First-principles data

Within PET-OMat-S (machine-learned potential), Sc4YN5 [C2/m] (under biaxial strain of +1% in the (001) plane) is found to have an atomic volume of 12.4 Å^3/atom. Within SCAN, YbMg2SbBi [P3m1] (under uniaxial strain of -2.25% in the [0001] direction) is found to have an atomic volume of 28.1 Å^3/atom. Within rigid-ion Morse (force field), BaCaTi2O6 [P4/mmm] (-1% uniaxial strain along [001]) is found to have an atomic volume of 12.1 Å^3/atom. TaNBr [Cmmm] (under 6 GPa pressure) was studied in CHGNet 0.3.0 (machine-learned potential) (remark: doubtful: it relaxed to a cell whose proportions differ from the given one's by over 8%), where its atomic volume equals 17.4 Å^3/atom.